At the r2SCAN+rVV10 level, dicarbonyl(cyclopentadienyl)(ethyl)ruthenium adsorbed on a full inhibitor layer of (dimethylamino)trimethylsilane (bound by SiMe3(NMe2) + H* → SiC3H9* + C2H7N; 2.8 per nm²), less one molecule per cell, on amorphous SiO2 with 4.1 OH/nm² (lateral cell area: 1.45 nm²) (remark: one patch of a glass that a learned potential made; the slab has a lower form) shows a shortest distance from the molecule's H to the surface's O of 2.30 Å, a height of the precursor Ru atom above the topmost heavy atom of the undisturbed layer of 1.5 Å and a net Bader charge of the adsorbed molecule of -0.01 e.

According to HSE06 + Boltzmann transport with a constant mean free path, Zr5AgIn3 [P63/mcm, No. 193] (relaxed using the r2SCAN functional) (remark: the same calculation in r2SCAN missed its lab check; so anisotropic that a polycrystal's value can lie far from the mean) has a 295 K Hall concentration (unsigned, from the mean Hall coefficient) of 4.45 ×10²² cm⁻³ and a Hall mobility per nm of mean free path at 295 K of 0.742 cm²/(V s).

At the r2SCAN-D4/SMD//B3LYP-D4 level, the aqueous reaction H2O2 + GeF3(OSiH3) → GeF3(OOH) + SiH3(OH) (undissociated molecules at 1 mol/L in pure water, no explicit solvent) (remark: checked against only a few measurements) shows a reaction free energy at 25 °C of 22.9 kJ/mol.

According to ωB97M-V//ωB97X-D3(BJ), the gas-phase dissociative electron attachment e⁻ + Al(tBu)Cl2 → AlCl2⁻ + tBu (remark: not checked against measurements) has a thermodynamic threshold (T = 0 K) of 0.66 eV.

At the transition-state theory on rev-vdW-DF2//r2SCAN+rVV10 level, the etch step (*NH)(*O)SiF2 + H2O(g) → (*NH)SiF2(OH) + *OH (H2O breaking the Si-O back bond; once the site has reacted with 1 HF) on a-Si2N2O with coverages of 1.7 nm⁻² for NH2, 3.4 nm⁻² for OH and 3.4 nm⁻² for NH (at the Si that starts bonded to F at 1.58, F at 1.60, O at 1.62 and N at 1.68 Å, whose 1.62 Å bond breaks, 1.18 nm² cell) (remark: r2SCAN+rVV10 missed its lab check on barriers; a higher saddle may lie on the way; its edge-sharing tetrahedra may be unusually reactive; one patch of a glass that a learned potential made; one site of one small amorphous model; the surface is metastable, as it has a lower form) shows a common logarithm of the rate in s⁻¹ per empty site for crossing the barrier from the gas at 1 Torr and 25 °C of -15.5, a common logarithm of the rate in s⁻¹ per empty site for crossing the barrier from the gas at 1 Torr and 250 °C of -8.2, a common logarithm of the rate in s⁻¹ per empty site for crossing the barrier from the gas at 1 Torr and 600 °C of -4.2, a log10 k (k in s⁻¹, reaction from the adsorbed state, 25 °C) of -11.8, a log10 k (k in s⁻¹, reaction from the adsorbed state, 250 °C) of -1.7 and a log10 k (k in s⁻¹, reaction from the adsorbed state, 600 °C) of 3.7.

At the r²SCAN level, an In atom (neighbours O at 2.12, 2.17, 2.19, 2.24, 2.24 and 2.25 Å; nearest metal In at 3.19 Å; 2.73 Å from the defect) at interstitial H (charge +1; as a hydroxyl; nearest metals In at 2.7 Å, In at 2.7 Å, Ga at 2.9 Å, In at 3.6 Å and Ga at 4.0 Å) in amorphous InGaZnO4 of low density (5.53 g/cm³) (remark: such values missed their lab check, which had only other elements; a learned potential made the glass; the sign means little, as η is near 1) shows a ¹¹⁵In nuclear quadrupole coupling constant (C_Q) of -163 MHz and an EFG asymmetry parameter η of 0.92.

At the r²SCAN level, β-Ga2O3 (space group C2/m) doped with 3.2×10²¹ cm⁻³ Lu (8.33% substitution on the Ga sublattice) (ordered array of neutral impurities, 6 nearest-neighbor O, pure host's r2SCAN lattice, spin-orbit coupling neglected) (remark: not checked against measurements) shows a ΔE_VBM (doped minus undoped, host cores aligned) of -0.054 eV, a fraction of spectral weight preserved at the valence band edge of 94 %, a Lu-projected weight of the valence-band edge of 0.4 %, a ΔEC on doping (host-core aligned) of 0.250 eV, a spectral weight retained by the conduction band edge of 93 % and a Lu share of the CB edge of 2.4 %.

According to r2SCAN+rVV10, an O atom (bonded to C, and to Hf of the surface) of intact adsorbed acetic acid on amorphous HfO2 with 6.7 OH per nm² (coverage 0.84 per nm²) (remark: one small patch, and a learned potential made the glass) has an O-C bond distance of 1.24 Å, an adsorbate–surface O–Hf bond length of 2.34 Å and a height along the surface normal, measured from the adsorbate-free slab's topmost heavy atom of -1.4 Å.